Simulation summary

1. CoIn6 (P4/mmm), Ga substituting for In (site 1 of 3), 1 in 24: vdW-DF3-opt2 (remark: doubtful: it includes the strain energy of another functional's geometry) substitution energy 0.03 eV
2. YAu2Ga2 (Cmme), cadmium on the gallium site (4-fold site), 1 of 12 replaced: r2SCAN+D3(BJ)+SOC (remark: doubtful: it includes the strain energy of another functional's geometry) substitution energy 0.59 eV
3. LiNiH3 (Pm-3m), N substituting for H, 1 in 24: BEEF-vdW (remark: doubtful) substitution energy 1.93 eV
4. 5H-CaAlSi, cadmium on the calcium site (site 3 of 3), 1 of 15 replaced: BLYP (remark: doubtful: it includes the strain energy of another functional's geometry) substitution energy 2.04 eV
5. ordered CdS0.75Se0.25 (Pmn21), gallium on the cadmium site (site 1 of 3), 1 of 16 replaced: hybrid DFT (HSE06) (remark: doubtful: it includes the strain energy of another functional's geometry) substitution energy 1.18 eV
6. chalcopyrite-type zinc germanium diphosphide, niobium on the germanium site, 1 of 8 replaced: AM05 (remark: doubtful: it includes the strain energy of another functional's geometry) substitution energy 0.99 eV
7. cinnabar-type mercury(II) selenide (P3221), platinum on the mercury site, 1 of 12 replaced: optB88-vdW (remark: doubtful: it includes the strain energy of another functional's geometry) substitution energy 0.67 eV
8. high-temperature Ru2Ge3, tungsten on the ruthenium site (site 1 of 3), 1 of 16 replaced: DFT-PBEsol substitution energy 2.59 eV
9. Ba5Nb4O15 (P-3m1), Ga substituting for Nb (3-fold site), 1 in 4: optB88-vdW (remark: doubtful: it includes the strain energy of another functional's geometry) substitution energy 8.02 eV
10. CdHg2STe2 (Cm), magnesium on the cadmium site, 1 of 6 replaced: hybrid DFT (HSE06) (remark: doubtful: it includes the strain energy of another functional's geometry) substitution energy -1.19 eV
11. ZrSnS4, bismuth on the tin site in a sheet, 1 of 6 replaced: PET-OMat-S (machine-learned potential) substitution energy 0.73 eV
12. TaPd2 (Immm), Ni substituting for Pd, 1 in 18: PET-OMat-S (machine-learned potential) substitution energy 0.46 eV
13. zinc-blende magnesium selenide (F-43m), nickel on the magnesium site, 1 of 27 replaced: DFT-PBEsol substitution energy 3.32 eV
14. α-trigermanium tetranitride, tantalum on the germanium site (site 2 of 2), 1 of 12 replaced: hybrid DFT (HSE06) (remark: doubtful: it includes the strain energy of another functional's geometry) substitution energy 0.38 eV
15. Ag2SnSe3 (Fdd2), manganese on the silver site (site 1 of 3), 1 of 8 replaced: PET-OMat-S (machine-learned potential) substitution energy -0.19 eV
16. Pd6Cu2B (Fm-3m), silver on the palladium site, 1 of 24 replaced: vdW-DF3-opt1 (remark: doubtful: it includes the strain energy of another functional's geometry) substitution energy 0.41 eV
17. Pd3Au12In (P4/mmm), iron on the palladium site (site 1 of 2), 1 of 6 replaced: DFT (r2SCAN) substitution energy 0.95 eV
18. Y2Cu3GaGe4 (C222), silver on the copper site (4-fold site), 1 of 9 replaced: optPBE-vdW (remark: doubtful: it includes the strain energy of another functional's geometry) substitution energy 0.32 eV
19. Cu2B2SSe3 (C2), As substituting for S, 1 in 4: r2SCAN+D4 substitution energy 1.57 eV
20. stannite-type CZGeS, bismuth on the copper site, 1 of 10 replaced: GAM (remark: doubtful: it includes the strain energy of another functional's geometry) substitution energy 3.18 eV
21. wurtzite zinc monoxide, tantalum on the zinc site, 1 of 18 replaced: MACE-MPA-0 (machine-learned potential) substitution energy 0.54 eV
22. MgPt5P (P4/mmm), selenium on the phosphorus site, 1 of 4 replaced: r2SCAN+SOC (remark: doubtful: it includes the strain energy of another functional's geometry) substitution energy 2.13 eV
23. MgY2Ag (Fm-3m), copper on the silver site, 1 of 8 replaced: PET-OMat-S (machine-learned potential) substitution energy 0.40 eV
24. Ba2CuO3 (Immm), fluorine on the oxygen site (next to 2 Cu), 1 of 15 replaced: DFT (LDA) (remark: doubtful: it includes the strain energy of another functional's geometry) substitution energy -1.36 eV
25. ordered AlAs0.5Sb0.5 (Cm), selenium on the antimony site (site 1 of 3), 1 of 8 replaced: hybrid DFT (HSE06) substitution energy -1.39 eV
26. Ni2In3 (P-3m1), chromium on the nickel site, 1 of 12 replaced: DFT-PBEsol substitution energy 1.68 eV
27. RuAl2 (I4/mmm), Si substituting for Ru, 1 in 9: SOGGA substitution energy 3.16 eV
28. strontium tellurite (SrTeO3) (P21/c), sulfur on the oxygen site (site 3 of 3), 1 of 24 replaced: DFT-PBEsol substitution energy 2.39 eV
29. Ti2VMoC4 (R3m), Hf substituting for Ti (site 1 of 2), 1 in 8: DFT-PBEsol (remark: doubtful: the cells may differ in a second way, such as a distortion that only some of them made, so their differences needn't come from the stated change) substitution energy 0.26 eV
30. Tl2Hg3Se4 (C2/c), indium on the thallium site, 1 of 8 replaced: DFT (r2SCAN) substitution energy 0.27 eV
31. LaPd6Bi (P4/mmm), tin on the bismuth site, 1 of 4 replaced: hybrid DFT (HSE06) substitution energy -0.98 eV
32. Zr6ZnN (P-1), hafnium on the zirconium site (13-fold site), 1 of 18 replaced: hybrid DFT (HSE06) substitution energy 0.06 eV